Simulation summary

Calculations on SrZnGe2O6 (space group R-3) with DFT-PBEsol yield an average volume per atom of 13.2 Å^3/atom.

Calculations on C10H10FeN4O10 (space group P-1) (at 1.5 GPa) with r2SCAN+rVV10 yield a net spin moment of 0.11 μB/atom.

With DFT-r2SCAN, we obtain for MgLa2CoC (space group P4/mmm) (external pressure of 8 GPa) a calculated Eg of 0.00 eV.

Calculations on VZnGa (space group P63/mmc) (at 6 GPa) with PBEsol+SOC yield a net spin moment of 0.33 μB/atom.